Relaxed structures from a DFT study of these cases:
- an O vacancy with added H near the interface of amorphous Al2O3 on amorphous SiO2
- an O vacancy near the interface of amorphous Al2O3 on amorphous SiO2

They can include metastable forms and reference structures, such as a clean host or a free molecule. Learned potentials proposed many of the starting structures, and made any amorphous part.

A periodic cell (Al52HO147Si35, charge +3), relaxed in r2SCAN:
235
Lattice="11 0 0 0 11 0 0 0 24.3453" pbc="T T T"
O 0.405 2.135 0.049
O 3.837 9.412 0.226
Si 7.061 7.128 0.272
Al 6.634 4.256 0.447
O 3.379 6.154 0.436
O 8.455 4.116 0.588
O 1.902 10.855 0.569
Al 6.289 0.564 0.732
Al 0.195 0.554 0.936
Al 10.009 3.044 0.87
Al 9.857 7.938 1.032
O 8.051 8.245 1.014
O 6.364 5.99 1.249
O 9.414 1.463 1.382
Al 3.442 10.781 1.434
O 4.709 1.03 1.478
O 9.623 6.18 1.456
O 1.811 8.243 1.484
O 2.928 3.406 1.714
Al 2.447 6.591 1.848
O 5.922 3.605 1.907
O 7.305 10.838 2.099
Al 4.384 2.712 2.202
O 10.853 3.611 2.314
O 1.191 5.591 2.477
O 10.479 8.609 2.471
O 0.397 0.004 2.639
O 5.842 8.246 2.618
Al 7.349 9.05 2.565
Al 8.386 1.147 2.753
Al 1.624 3.736 2.842
Al 10.374 5.282 2.803
Al 5.398 6.593 2.792
Al 1.177 9.374 2.8
O 3.013 10.194 3.033
O 3.638 6.532 3.21
Al 7.088 4.049 3.278
O 8.733 4.532 3.525
O 7.144 2.224 3.583
O 1.634 2.079 3.755
O 8.325 8.521 3.923
O 4.416 2.458 3.992
O 6.157 5.431 3.954
Al 0.266 1.044 4.085
O 9.456 1.21 4.114
O 10.223 6.316 4.21
Al 10.174 8.064 4.217
O 2.378 4.269 4.435
O 0.966 8.633 4.402
Al 5.822 1.687 4.624
Al 3.785 10.438 4.611
O 5.514 10.954 4.742
Al 2.957 5.853 4.803
Al 2.856 2.583 5.02
Al 9.109 5.236 5.204
O 3.51 8.921 5.506
O 2.889 0.655 5.56
Al 9.308 2.218 5.567
O 10.883 2.92 5.563
O 0.193 10.955 5.552
Al 6.115 5.961 5.747
Al 7.847 8.21 5.659
O 7.921 6.385 5.822
O 8.3 3.627 5.907
O 4.316 5.737 5.857
Al 1.819 8.428 5.908
O 9.787 8.365 6.045
O 1.942 6.698 6.132
O 6.039 7.769 6.05
O 7.937 9.993 6.076
O 6.443 1.738 6.312
Al 6.525 10.944 6.337
Al 9.673 10.335 6.474
Al 1.574 0.195 6.641
O 10.227 5.389 6.612
O 3.399 3.047 6.675
Al 4.65 8.555 6.814
O 9.215 1.12 6.903
Al 10.935 3.844 7.033
O 6.044 4.582 6.965
Al 7.108 3.222 7.134
Al 4.275 4.554 7.303
O 1.679 9.538 7.334
O 5.523 9.999 7.289
Al 9.774 6.769 7.646
O 1.458 4.251 7.719
O 1.207 1.464 7.769
Al 1.806 5.96 7.828
O 10.136 10.381 8.201
Al 2.446 2.828 8.311
Al 10.445 1.242 8.408
O 10.037 3.051 8.365
O 3.486 5.829 8.371
O 0.389 6.884 8.46
O 8.729 8.033 8.47
O 3.946 8.683 8.464
O 8.656 5.602 8.714
O 7.291 3.226 8.91
O 4.215 3.53 8.939
Al 2.407 9.371 9.012
Al 5.658 9.518 9.021
Al 8.907 9.628 9.222
O 7.291 10.34 9.247
Al 8.936 3.967 9.397
Al 7.71 6.934 9.413
O 6.193 7.859 9.623
O 5.025 0.04 9.723
Al 5.759 3.583 9.845
O 1.865 2.704 9.99
O 2.407 10.841 9.975
O 10.797 0.966 10.211
Al 3.65 5.31 10.184
O 1.717 5.42 10.232
Al 0.651 6.84 10.256
O 1.87 8.173 10.267
O 5.565 5.231 10.381
Al 6.638 0.577 10.509
O 9.443 9.805 10.844
Al 1.548 1.196 10.862
O 8.264 1.183 10.866
O 9.803 4.099 10.906
O 5.882 2.342 11.098
O 7.746 6.664 11.138
O 3.984 6.839 11.126
Al 4 10.801 11.139
Si 9.597 0.35 11.221
Al 5.833 6.908 11.244
O 10.261 7.198 11.153
Al 1.459 3.914 11.333
Si 2.898 7.95 11.601
O 3.294 4.107 11.691
O 3.658 9.284 11.87
O 5.793 10.867 11.947
O 3.047 0.931 12.112
O 7.597 3.913 12.164
Si 9.023 7.014 12.151
O 0.894 2.289 12.252
Si 9.172 4.228 12.407
Si 6.431 2.915 12.584
O 10.099 0.555 12.74
O 0.878 4.886 12.687
O 1.934 7.327 12.71
O 6 7.725 12.795
O 9.238 5.695 13.056
O 8.566 8.2 13.139
O 5.318 3.838 13.309
Si 3.711 4.002 13.284
Si 10.727 1.921 13.363
O 9.694 3.134 13.446
Si 6.091 0.211 13.505
O 6.868 1.651 13.493
Si 1.655 5.958 13.571
Si 3.233 1.087 13.747
Si 7.074 8.382 13.795
O 3.112 2.678 14.028
O 3.104 5.313 14.026
O 6.895 9.984 14.125
O 4.659 0.485 14.198
O 2.157 0.205 14.559
O 0.765 6.464 14.799
O 0.082 1.615 14.908
O 7.041 7.709 15.269
Si 1.045 0.576 15.673
Si 0.089 6.477 16.234
O 0.32 10.28 16.28
O 9.928 5.348 16.384
O 10.408 7.906 16.587
O 1.741 1.295 16.931
Si 6.942 7.787 16.861
O 1.26 6.213 17.318
O 5.486 7.27 17.337
Si 10.783 9.247 17.397
O 7.224 9.339 17.388
O 7.865 6.612 17.49
Si 8.909 5.413 17.637
O 8.313 1.082 17.674
O 1.811 3.703 17.843
O 8.289 3.904 17.864
O 3.331 8.332 18.098
Si 1.896 2.163 18.242
O 9.563 9.884 18.24
Si 8.084 10.494 18.171
Si 1.991 5.224 18.333
O 3.535 5.694 18.441
Si 4.351 7.112 18.428
Si 8.122 2.455 18.557
O 0.807 8.86 18.591
O 3.332 1.891 18.947
O 9.789 5.903 18.918
O 6.638 2.249 19.214
Si 2.286 8.903 19.171
O 0.792 1.671 19.399
O 2.612 10.43 19.535
O 7.38 10.746 19.646
O 1.212 5.255 19.783
O 9.178 2.481 19.876
Si 3.399 0.716 20.048
O 4.915 7.296 19.97
Si 6.412 0.945 20.161
Si 10.735 5.768 20.183
O 4.921 0.378 20.318
O 2.49 8.005 20.522
Si 0.916 1.36 20.981
O 10.938 7.034 21.131
Si 9.678 3.209 21.209
O 9.883 4.777 21.168
Si 3.909 7.6 21.202
O 2.49 1.215 21.355
O 0.008 0.252 21.716
O 6.666 1.502 21.659
O 0.274 2.76 21.698
O 4.406 8.901 22.076
O 9.761 9.042 22.136
O 3.79 6.298 22.175
Si 10.88 7.908 22.441
O 8.739 2.87 22.481
Si 7.728 1.639 22.822
Si 9.987 10.502 22.756
O 8.613 0.312 22.911
H 5.173 3.785 22.866
O 1.296 8.48 22.946
O 2.467 4.202 23.122
Al 0.946 3.438 23.331
Si 3.566 5.325 23.44
Si 5.083 9.183 23.509
O 5.144 4.433 23.589
O 7.966 6.146 23.66
O 10.275 7.112 23.784
O 5.912 7.825 23.792
O 6.012 10.443 23.805
O 10.602 4.476 23.921
O 6.92 2.01 24.209
Si 9.384 5.516 24.301
Al 2.042 9.162 24.312
O 10.498 10.227 24.287

A periodic cell (Al52HO147Si35, charge +3), relaxed in r2SCAN:
235
Lattice="11 0 0 0 11 0 0 0 24.3453" pbc="T T T"
O 0.368 2.144 0.096
Si 7.085 7.171 0.264
Al 6.5 4.431 0.417
O 3.307 6.21 0.386
O 3.965 9.253 0.362
O 8.38 4.166 0.51
O 2.098 10.766 0.451
Al 6.269 0.455 0.718
H 8.278 1.725 0.696
Al 0.521 0.498 0.757
Al 9.999 3.133 0.859
O 8.053 8.283 1.042
Al 9.845 7.884 1.084
O 6.398 6.097 1.313
O 9.014 1.734 1.403
O 4.741 0.988 1.492
O 9.59 6.147 1.481
O 1.808 8.224 1.522
Al 3.542 10.679 1.467
O 2.921 3.375 1.728
Al 2.438 6.546 1.832
O 5.965 3.591 1.891
O 7.29 10.83 2.139
Al 4.405 2.708 2.177
O 10.825 3.581 2.335
O 0.431 0.032 2.489
O 1.165 5.565 2.473
O 10.466 8.626 2.486
Al 7.347 9.047 2.605
O 5.809 8.313 2.702
Al 1.615 3.729 2.841
Al 10.357 5.262 2.831
Al 5.381 6.647 2.819
Al 1.168 9.357 2.793
Al 8.23 1.177 2.885
O 2.994 10.193 3.054
O 3.619 6.529 3.215
Al 7.067 4.074 3.274
O 8.72 4.522 3.549
O 7.08 2.264 3.713
O 1.607 2.077 3.756
O 8.329 8.513 3.946
Al 0.267 1.008 3.991
O 4.375 2.475 3.984
O 6.142 5.454 3.958
O 9.477 1.253 4.062
O 10.216 6.316 4.223
Al 10.167 8.063 4.239
O 2.35 4.277 4.437
O 0.954 8.646 4.408
Al 3.777 10.446 4.632
Al 5.736 1.74 4.728
Al 2.942 5.855 4.81
O 5.492 10.993 4.78
Al 2.82 2.597 5.017
Al 9.103 5.238 5.23
Al 9.336 2.257 5.547
O 3.5 8.926 5.516
O 0.18 10.967 5.492
O 2.874 0.668 5.559
O 10.878 3.008 5.56
Al 7.837 8.216 5.681
Al 6.106 5.967 5.752
O 7.911 6.393 5.83
O 8.301 3.636 5.936
O 4.303 5.742 5.863
Al 1.81 8.434 5.915
O 1.932 6.707 6.145
O 6.029 7.771 6.064
O 9.781 8.389 6.054
O 7.922 10.014 6.067
O 6.401 1.752 6.394
Al 6.514 10.96 6.369
Al 9.663 10.35 6.458
Al 1.545 0.213 6.617
O 10.215 5.423 6.638
O 3.385 3.057 6.667
Al 4.636 8.55 6.824
O 9.23 1.137 6.861
O 6.035 4.589 6.967
Al 10.922 3.878 7.055
Al 7.11 3.239 7.161
Al 4.266 4.56 7.308
O 1.653 9.561 7.325
O 5.512 9.991 7.296
O 1.186 1.479 7.75
O 1.453 4.268 7.732
Al 9.767 6.786 7.68
Al 1.8 5.977 7.851
O 10.116 10.403 8.187
Al 2.438 2.837 8.308
Al 10.435 1.26 8.402
O 10.02 3.064 8.372
O 3.485 5.837 8.381
O 0.385 6.911 8.477
O 8.707 8.051 8.469
O 3.919 8.691 8.467
O 8.652 5.62 8.739
O 7.285 3.253 8.933
O 4.21 3.526 8.929
Al 2.384 9.39 9.009
Al 5.641 9.528 9.028
Al 8.889 9.649 9.213
O 7.275 10.362 9.233
Al 8.927 3.982 9.418
Al 7.696 6.951 9.426
O 6.177 7.874 9.63
O 5.011 0.051 9.723
Al 5.741 3.597 9.852
O 1.849 2.717 9.984
O 2.394 10.858 9.971
O 10.788 0.976 10.202
Al 3.634 5.333 10.197
O 1.705 5.441 10.231
Al 0.64 6.862 10.276
O 1.854 8.199 10.276
O 5.543 5.245 10.389
Al 6.625 0.594 10.507
O 8.255 1.199 10.85
O 9.428 9.819 10.832
Al 1.538 1.211 10.86
O 9.811 4.112 10.917
O 5.87 2.351 11.099
O 7.725 6.675 11.148
O 3.967 6.864 11.132
Al 3.99 10.816 11.14
Si 9.585 0.364 11.211
O 10.239 7.212 11.156
Al 1.441 3.926 11.329
Al 5.815 6.923 11.253
Si 2.881 7.975 11.61
O 3.281 4.121 11.684
O 3.637 9.308 11.887
O 5.789 10.876 11.944
O 3.043 0.96 12.099
O 0.88 2.298 12.248
O 7.595 3.918 12.154
Si 9.004 7.027 12.16
Si 9.168 4.239 12.415
Si 6.426 2.926 12.582
O 10.081 0.567 12.73
O 0.868 4.897 12.684
O 1.91 7.339 12.706
O 5.979 7.744 12.797
O 9.224 5.707 13.063
O 8.546 8.215 13.142
O 5.312 3.852 13.3
Si 3.703 4.017 13.278
Si 10.714 1.927 13.362
Si 6.083 0.223 13.505
O 6.865 1.66 13.488
O 9.685 3.145 13.452
Si 1.645 5.967 13.572
Si 3.223 1.107 13.736
Si 7.054 8.392 13.802
O 3.101 2.697 14.022
O 3.101 5.332 14.013
O 6.877 9.994 14.132
O 4.649 0.507 14.189
O 2.143 0.214 14.527
O 0.758 6.457 14.804
O 0.064 1.609 14.902
O 7.016 7.701 15.264
Si 1.041 0.575 15.657
Si 0.095 6.476 16.246
O 0.336 10.269 16.262
O 9.951 5.334 16.42
O 10.399 7.904 16.57
O 1.745 1.306 16.898
Si 6.947 7.785 16.86
O 1.276 6.235 17.322
O 5.498 7.291 17.369
Si 10.789 9.241 17.38
O 7.25 9.34 17.355
O 7.872 6.604 17.472
O 8.325 1.082 17.639
Si 8.921 5.417 17.664
O 1.926 3.728 17.763
O 8.313 3.904 17.897
O 3.355 8.389 18.112
Si 8.1 10.496 18.142
Si 1.951 2.193 18.19
O 9.581 9.894 18.223
Si 2.015 5.234 18.322
Si 8.128 2.437 18.548
O 3.538 5.748 18.475
Si 4.362 7.16 18.462
O 0.806 8.835 18.568
O 3.377 1.853 18.879
O 9.78 5.947 18.948
O 6.634 2.226 19.176
Si 2.272 8.908 19.175
O 0.835 1.776 19.359
O 2.537 10.443 19.566
O 7.395 10.736 19.612
O 1.186 5.171 19.742
O 9.178 2.411 19.872
Si 3.411 0.705 20.009
O 4.906 7.351 20.005
Si 6.394 0.914 20.109
O 4.922 0.292 20.23
Si 10.735 5.71 20.196
O 2.452 7.979 20.504
Si 0.969 1.402 20.924
O 9.843 4.712 21.142
Si 9.678 3.143 21.203
O 0.009 6.894 21.229
Si 3.853 7.554 21.225
O 2.537 1.268 21.311
O 0.063 0.246 21.583
O 6.606 1.462 21.617
O 0.289 2.746 21.712
O 4.273 8.878 22.139
O 9.89 8.992 22.096
O 3.751 6.259 22.165
O 8.765 2.75 22.477
Si 10.958 7.847 22.479
Si 10.055 10.492 22.621
O 8.608 0.175 22.66
Si 7.733 1.508 22.709
O 1.366 8.42 22.982
O 2.476 4.189 23.18
Al 0.966 3.456 23.33
Si 3.683 5.251 23.462
Si 5.086 9.117 23.496
O 7.998 6.232 23.646
O 5.143 4.539 23.699
O 5.968 7.798 23.702
O 10.312 7.114 23.842
O 5.991 10.395 23.758
O 10.583 4.467 23.94
O 7.093 1.751 24.202
O 10.542 10.393 24.173
Si 9.352 5.52 24.296
Al 2.212 8.996 24.322

A periodic cell (Al52HO147Si35, charge +3), relaxed in r2SCAN:
235
Lattice="11 0 0 0 11 0 0 0 24.3453" pbc="T T T"
O 0.384 2.137 0.063
O 3.814 9.426 0.218
Si 7.055 7.137 0.304
Al 6.554 4.275 0.398
O 3.235 6.131 0.366
O 8.431 4.128 0.559
O 1.882 10.868 0.573
Al 6.281 0.554 0.74
Al 9.962 3.046 0.883
Al 0.17 0.548 0.956
Al 9.847 7.958 1.031
O 8.04 8.274 1.025
O 6.405 6.022 1.323
O 9.411 1.453 1.395
Al 3.425 10.792 1.432
O 4.694 1.035 1.466
O 9.611 6.193 1.456
O 1.798 8.252 1.486
O 2.888 3.397 1.658
Al 2.424 6.594 1.832
O 5.908 3.614 1.9
O 7.292 10.845 2.119
Al 4.366 2.728 2.164
O 10.832 3.622 2.305
O 1.176 5.594 2.481
O 10.472 8.612 2.477
Al 7.341 9.064 2.584
O 0.384 0.005 2.654
O 5.825 8.279 2.668
Al 8.368 1.155 2.763
Al 1.608 3.738 2.827
Al 10.358 5.293 2.803
Al 5.41 6.616 2.817
Al 1.169 9.379 2.806
O 3 10.198 3.029
Al 7.074 4.071 3.246
O 3.635 6.527 3.182
O 8.722 4.54 3.522
O 7.136 2.244 3.579
O 1.62 2.087 3.739
O 8.324 8.524 3.934
O 4.395 2.459 3.961
O 6.154 5.437 3.972
Al 0.253 1.055 4.096
O 9.441 1.212 4.121
O 10.213 6.322 4.212
Al 10.166 8.068 4.221
O 2.38 4.27 4.412
O 0.957 8.637 4.408
Al 5.806 1.705 4.608
Al 3.779 10.445 4.603
O 5.503 10.969 4.736
Al 2.957 5.854 4.785
Al 2.848 2.584 5.005
Al 9.098 5.238 5.203
O 2.874 0.659 5.548
O 3.508 8.927 5.501
Al 9.296 2.217 5.574
O 10.882 2.902 5.564
O 0.181 10.957 5.558
Al 7.841 8.213 5.668
Al 6.111 5.963 5.755
O 7.919 6.389 5.836
O 8.304 3.634 5.917
O 4.309 5.737 5.851
Al 1.819 8.429 5.906
O 1.94 6.698 6.117
O 6.034 7.771 6.057
O 9.781 8.36 6.057
O 7.929 9.998 6.077
O 6.434 1.751 6.299
Al 6.516 10.955 6.324
Al 9.664 10.339 6.48
Al 1.567 0.196 6.64
O 10.229 5.388 6.604
O 3.391 3.049 6.662
Al 4.647 8.566 6.811
O 9.203 1.122 6.912
Al 10.93 3.841 7.029
O 6.037 4.587 6.97
Al 7.103 3.227 7.133
Al 4.267 4.553 7.296
O 1.679 9.538 7.333
O 5.521 10.01 7.286
Al 9.772 6.779 7.629
O 1.454 4.25 7.714
O 1.205 1.462 7.772
Al 1.801 5.96 7.808
O 10.134 10.383 8.204
Al 2.442 2.827 8.308
Al 10.442 1.244 8.412
O 10.038 3.052 8.366
O 3.477 5.826 8.367
O 0.39 6.885 8.449
O 8.729 8.035 8.472
O 3.946 8.686 8.461
O 8.658 5.603 8.708
O 7.289 3.227 8.909
O 4.21 3.525 8.931
Al 2.405 9.371 9.012
Al 5.659 9.519 9.018
Al 8.907 9.627 9.227
O 7.29 10.336 9.253
Al 8.935 3.971 9.394
Al 7.711 6.933 9.408
O 6.191 7.856 9.619
O 5.024 0.038 9.723
Al 5.753 3.579 9.841
O 1.863 2.705 9.99
O 2.405 10.839 9.976
O 10.797 0.967 10.214
Al 3.643 5.31 10.181
O 1.713 5.418 10.239
Al 0.649 6.838 10.243
O 1.868 8.172 10.267
O 5.559 5.227 10.378
Al 6.638 0.574 10.509
O 9.446 9.804 10.847
Al 1.548 1.197 10.861
O 8.263 1.181 10.868
O 9.803 4.099 10.904
O 5.882 2.338 11.095
O 7.744 6.657 11.132
O 3.98 6.838 11.124
O 10.261 7.195 11.144
Al 3.999 10.797 11.138
Si 9.597 0.349 11.224
Al 5.83 6.904 11.239
Al 1.458 3.914 11.336
Si 2.895 7.949 11.602
O 3.296 4.104 11.689
O 3.654 9.282 11.872
O 5.793 10.861 11.947
O 3.049 0.931 12.112
Si 9.023 7.012 12.142
O 7.598 3.909 12.164
O 0.895 2.288 12.253
Si 9.173 4.227 12.405
Si 6.436 2.908 12.58
O 10.098 0.556 12.743
O 0.886 4.882 12.699
O 1.937 7.326 12.718
O 6 7.716 12.792
O 9.24 5.696 13.052
O 8.567 8.201 13.127
O 5.323 3.829 13.308
Si 3.717 3.998 13.281
Si 10.728 1.922 13.363
O 9.696 3.136 13.447
Si 6.092 0.204 13.505
O 6.873 1.642 13.489
Si 1.668 5.955 13.577
Si 3.236 1.087 13.746
Si 7.077 8.373 13.789
O 3.114 2.678 14.029
O 3.121 5.312 14.023
O 6.89 9.973 14.127
O 4.661 0.484 14.198
O 2.161 0.206 14.561
O 0.799 6.451 14.826
O 0.082 1.614 14.909
O 7.062 7.69 15.26
Si 1.046 0.575 15.671
Si 0.102 6.469 16.247
O 0.326 10.276 16.28
O 9.941 5.34 16.387
O 10.42 7.9 16.591
O 1.737 1.296 16.933
Si 6.958 7.772 16.852
O 5.495 7.26 17.317
O 1.252 6.211 17.361
Si 10.796 9.243 17.398
O 7.243 9.323 17.373
O 7.878 6.6 17.497
Si 8.921 5.398 17.639
O 8.329 1.069 17.67
O 1.832 3.703 17.857
O 8.302 3.89 17.865
O 3.354 8.354 18.095
Si 1.904 2.157 18.244
O 9.576 9.873 18.244
Si 8.095 10.479 18.164
Si 2.004 5.222 18.354
Si 4.369 7.127 18.421
O 3.541 5.711 18.464
Si 8.13 2.439 18.555
O 0.826 8.859 18.588
O 3.34 1.881 18.947
O 9.816 5.879 18.918
O 6.65 2.229 19.212
Si 2.302 8.904 19.174
O 0.801 1.674 19.407
O 2.602 10.43 19.573
O 7.384 10.723 19.632
O 1.235 5.218 19.826
O 9.191 2.468 19.874
O 4.951 7.322 19.952
Si 3.414 0.715 20.057
Si 6.427 0.924 20.162
Si 10.742 5.75 20.195
O 4.931 0.362 20.311
O 2.516 7.988 20.512
Si 0.93 1.355 20.987
O 10.96 7.012 21.144
Si 9.67 3.195 21.212
O 9.883 4.763 21.175
Si 3.945 7.602 21.19
O 2.507 1.245 21.36
O 0.026 0.261 21.738
O 6.697 1.452 21.656
O 0.296 2.771 21.702
H 2.502 4.325 21.934
O 3.823 6.277 22.132
O 4.429 8.891 22.08
O 9.782 9.041 22.112
Si 10.892 7.907 22.443
O 8.762 2.836 22.492
Si 7.729 1.615 22.837
Si 9.995 10.49 22.76
O 8.626 0.293 22.922
O 2.479 4.236 22.907
O 1.307 8.495 22.93
Al 0.887 3.423 23.352
Si 3.818 5.352 23.46
Si 5.075 9.172 23.528
O 5.175 4.52 23.669
O 7.966 6.191 23.668
O 10.284 7.128 23.789
O 5.861 7.797 23.849
O 6.024 10.411 23.827
O 10.608 4.501 23.927
O 6.948 1.965 24.23
Si 9.361 5.526 24.307
Al 2.021 9.173 24.315
O 10.499 10.204 24.296

A periodic cell (Al52HO147Si35, charge +1), relaxed in r2SCAN:
235
Lattice="11 0 0 0 11 0 0 0 24.3453" pbc="T T T"
Al 2.762 2.505 0.092
O 1.044 1.993 0.236
Al 6.195 3.914 0.319
Si 8.964 5.193 0.347
O 3.072 6.033 0.338
Si 7.07 7.306 0.257
O 3.998 8.965 0.265
O 2.189 10.58 0.671
Al 10.609 2.902 0.774
Al 0.522 0.398 0.918
O 7.806 4.245 1.061
O 9.719 1.466 1.237
O 6.088 6.457 1.193
Al 9.838 7.796 1.166
O 8.08 8.281 1.187
O 1.843 8.108 1.541
O 9.61 6.05 1.602
Al 3.724 10.241 1.581
O 4.996 0.463 1.657
O 2.831 3.293 1.716
Al 2.443 6.479 1.885
O 5.567 3.876 1.957
O 10.99 3.553 2.357
Al 8.609 1.218 2.574
O 10.534 8.536 2.551
O 7.502 10.838 2.637
O 0.578 10.921 2.646
Al 4.188 3.407 2.832
Al 5.49 6.775 2.826
Al 7.434 9.084 2.763
Al 7.224 4.113 2.922
Al 10.395 5.167 2.945
O 1.331 5.494 2.855
Al 1.243 9.236 2.854
O 7.217 2.262 3.05
Al 1.62 3.633 3.041
O 5.836 8.464 2.955
Al 5.956 0.92 3.192
O 3.722 6.532 3.153
O 3.064 9.904 3.158
O 8.827 4.425 3.624
O 4.575 2.039 3.841
O 6.307 5.504 3.864
O 9.616 1.334 4.016
O 1.708 2.068 4.005
O 8.419 8.387 4.034
Al 0.354 0.933 4.065
O 3.089 4.086 4.133
O 10.281 6.253 4.301
Al 10.215 7.988 4.295
O 1.002 8.543 4.475
O 5.596 10.8 4.593
Al 3.077 5.807 4.709
Al 3.924 10.212 4.664
Al 3.226 2.214 5.068
Al 9.174 5.167 5.296
Al 9.376 2.325 5.466
O 10.861 3.24 5.452
O 0.277 10.883 5.521
O 3.037 0.45 5.624
O 3.578 8.733 5.585
Al 6.23 5.901 5.707
Al 7.894 8.188 5.744
O 4.403 5.708 5.8
O 8.009 6.356 5.887
Al 1.878 8.294 5.943
O 8.352 3.639 6.009
O 1.985 6.537 6.058
O 6.124 7.69 6.14
O 7.987 10.008 6.076
Al 6.516 0.004 6.174
O 9.853 8.316 6.154
Al 9.703 10.38 6.461
Al 1.633 0.096 6.642
O 6.562 1.649 6.554
O 3.474 3.001 6.648
O 10.297 5.452 6.705
O 9.467 1.184 6.781
Al 4.744 8.474 6.881
Al 10.964 3.896 7.047
O 6.092 4.578 6.989
Al 7.102 3.151 7.129
O 5.591 9.976 7.208
Al 4.336 4.556 7.257
O 1.71 9.446 7.35
Al 9.829 6.888 7.606
O 1.29 1.426 7.719
O 1.53 4.214 7.695
Al 1.835 5.924 7.806
O 10.15 10.427 8.197
Al 2.511 2.8 8.274
O 3.532 5.862 8.318
Al 10.514 1.272 8.354
O 10.115 3.071 8.38
O 0.474 6.943 8.436
O 8.765 8.091 8.496
O 4.011 8.724 8.509
O 8.713 5.665 8.726
O 7.345 3.275 8.933
O 4.238 3.579 8.935
Al 2.445 9.348 9.023
Al 5.71 9.6 8.966
Al 8.93 9.68 9.225
Al 8.969 4.017 9.348
O 7.322 10.383 9.282
Al 7.744 6.972 9.391
O 6.227 7.904 9.597
O 5.048 0.099 9.695
Al 5.813 3.626 9.814
O 1.915 2.702 9.955
O 2.428 10.836 9.959
Al 3.694 5.326 10.134
O 10.83 0.996 10.187
O 1.751 5.428 10.175
Al 0.68 6.853 10.226
O 1.895 8.183 10.302
O 5.596 5.27 10.361
Al 6.663 0.632 10.49
Al 1.575 1.207 10.832
O 9.487 9.841 10.844
O 8.287 1.215 10.901
O 9.8 4.132 10.882
O 5.9 2.389 11.087
O 7.774 6.712 11.123
O 4 6.851 11.115
Al 4.028 10.812 11.106
Si 9.633 0.389 11.208
Al 5.855 6.955 11.2
O 10.309 7.226 11.154
Al 1.499 3.933 11.287
Si 2.929 7.963 11.623
O 3.317 4.131 11.675
O 3.688 9.304 11.868
O 5.806 10.906 11.923
O 3.063 0.938 12.084
Si 9.05 7.048 12.132
O 0.929 2.335 12.21
O 7.597 3.961 12.188
Si 9.178 4.265 12.377
Si 6.436 2.951 12.576
O 0.901 4.931 12.62
O 10.159 0.592 12.722
O 1.991 7.359 12.769
O 6.012 7.764 12.757
O 9.262 5.728 13.036
O 8.582 8.219 13.138
Si 10.764 1.977 13.324
O 5.32 3.864 13.312
Si 3.713 4.013 13.271
O 9.714 3.171 13.408
Si 6.099 0.234 13.483
O 6.86 1.681 13.489
Si 1.649 5.967 13.571
Si 3.24 1.087 13.718
Si 7.08 8.403 13.773
O 3.124 2.677 14.002
O 3.086 5.299 14.036
O 6.912 10.009 14.097
O 4.661 0.481 14.179
O 2.147 0.213 14.516
O 0.712 6.409 14.791
O 0.128 1.705 14.868
O 6.994 7.718 15.239
Si 1.045 0.624 15.631
Si 10.995 6.51 16.211
O 0.248 10.359 16.204
O 9.809 5.418 16.411
O 10.35 7.976 16.467
Si 6.843 7.828 16.833
O 1.766 1.329 16.875
O 1.13 6.262 17.329
O 5.386 7.267 17.271
Si 10.687 9.315 17.302
O 7.088 9.403 17.296
O 7.788 6.71 17.522
O 8.201 1.167 17.646
Si 8.827 5.503 17.703
O 1.622 3.729 17.828
O 8.181 3.999 17.91
O 3.216 8.311 17.987
O 9.435 9.935 18.102
Si 7.957 10.562 18.085
Si 1.78 2.185 18.215
Si 1.833 5.243 18.337
Si 4.224 7.085 18.342
O 3.4 5.67 18.352
O 0.707 8.947 18.496
Si 8.005 2.526 18.581
O 3.204 1.961 18.957
O 9.724 6.034 18.953
Si 2.193 8.925 19.067
O 6.498 2.279 19.177
O 0.663 1.617 19.288
O 2.594 10.431 19.419
O 7.217 10.752 19.538
O 1.09 5.301 19.799
O 9.019 2.528 19.889
O 4.759 7.227 19.892
Si 3.258 0.748 20.026
Si 6.29 0.96 20.112
O 4.786 0.45 20.322
Si 10.618 5.83 20.273
O 2.348 7.982 20.385
Si 0.711 1.419 20.911
O 9.695 4.826 21.149
Si 3.72 7.51 21.109
Si 9.571 3.248 21.241
O 2.29 1.189 21.294
O 10.88 7.033 21.286
O 10.763 0.292 21.559
O 6.665 1.409 21.595
O 0.111 2.782 21.567
O 4.278 8.728 22.02
O 3.51 6.198 22.057
O 9.726 9.074 22.207
O 8.572 2.906 22.481
H 1.841 3.966 22.605
Si 10.906 7.994 22.568
Si 7.617 1.654 22.824
O 1.413 8.557 22.834
Si 9.914 10.571 22.753
O 8.515 0.346 23.08
O 2.606 3.935 23.204
Si 5.056 9.203 23.337
Si 3.645 5.301 23.387
O 5.388 10.752 23.365
O 6.338 8.245 23.538
O 5.083 4.614 23.557
O 8.053 6.235 23.831
O 10.513 7.366 24
O 6.577 2.17 24.057
O 10.11 4.242 24.141
O 10.69 10.382 24.153
Al 5.017 1.17 24.287
Al 2.161 8.919 24.313
